First-principles data

According to binary-encounter-Bethe (BEB) theory on G0W0 levels//ωB97X-D3(BJ), gaseous SiCl3Br (name: bromotrichlorosilane) (remark: not checked against measurements) has an electron energy at the peak of the ionization cross section of 67 eV. At the LAK on r²SCAN+rVV10 geometries level, 2H-WSe2 (P63/mmc) with Ru on 4.17% of the W sites (6.7×10²⁰ cm⁻³) (bulk layered crystal, periodic array of neutral dopants, at the undoped r2SCAN+rVV10 lattice, site symmetry mm2, no spin-orbit coupling) (remark: not checked against measurements; another form is close in energy, and other methods may prefer it) shows a theoretical mean energy of the second-lowest impurity band in the gap (above the valence band edge) of 1.17 eV, a theoretical bottom of the second-lowest impurity band in the gap (above the valence band edge) of 1.03 eV, a theoretical top of the second-lowest impurity band in the gap (above the valence band edge) of 1.25 eV, a filling of the second-lowest impurity band in the gap of 0.0 %, a share on Ru of the second-lowest impurity band in the gap of 25 % and a share on Ru's neighbors of the second-lowest impurity band in the gap of 13 %.